[r²SCAN] Ta2Si (I4/mcm): W_ad on GaN(101̄0) (r2SCAN) = 2.72 J/m²